Computed values

Ti₂PbBaO₆ in P4/mmm; PBEsol (remark: doubtful); hole effective mass mh* harmonically averaged over directions 1.422 m₀
Rb2Ni3S4 in Fmmm; PBEsol (remark: doubtful); hole effective mass mh* harmonically averaged over directions 2.006 m₀